Within PBE0-D3(BJ)/SMD//B3LYP-D4 with no outer waters, C$_2$H$_3$O$_2$⁻ binding to [Ce(C$_2$H$_4$O$_2$)(OH)(H$_2$O)$_7$]³⁺ in water to give [Ce(C$_2$H$_3$O$_2$)$_2$(H$_2$O)$_6$]²⁺ with release of 2 H$_2$O (ligand, in any protonation state: acetate) (remark: the same calculation in ωB97M-V/SMD missed its lab check; the method's mean absolute error on like measurements is 10.0 log units) is found to have a log10 of the binding constant at 25 °C of 13.4.
Vanadium replacing hafnium in monoclinic hafnium oxide (charge +2, spin 1/2, about C1 symmetry, nucleus: O with 3 Hf at 2.05 to 2.14 Å, 2.55 Å from the atom with the most spin) was studied in hybrid DFT (HSE06) (remark: a lower, rearranged state exists), where its net p spin on the atom (in its PAW sphere) equals 0.099 electrons.
H transfer from adsorbed Ti(CH$_3$)Cl$_3$ to the surface, leaving adsorbed Ti(CH$_2$)Cl$_3$, on Si-terminated C54-TiSi$_2$(111) already bearing 3.7 N(CH$_3$)$_2$ per square nanometer (cell cross-section 1.36 nm^2) was studied in harmonic transition-state theory on optB88-vdW//rev-vdW-DF2 (remark: the same calculation in rev-vdW-DF2 missed its lab check on clean surfaces' barriers; the barrier may be far too high, as the path may not begin at the reactant's lowest pose; may be too fast, as any rise to the separated fragments isn't counted), where its log10 of the forward rate constant in s⁻¹ (200 °C) equals -3.2, its log10 of the forward rate constant in s⁻¹ (300 °C) equals -0.8, its log10 of the forward rate constant in s⁻¹ (400 °C) equals 1.0 and its log10 of the reaction probability per collision from the gas (300 °C, if the layer doesn't block it) equals -10.7.
the product complex of the gas-phase protolysis TaCp(CO)4 + HBr → TaBr(CO)4 + CpH (spin singlet) was studied in r2SCAN-D4//ωB97X-D3(BJ) (remark: not checked against measurements), where its enthalpy at 298 K relative to the separated reactants equals 61.4 kJ/mol.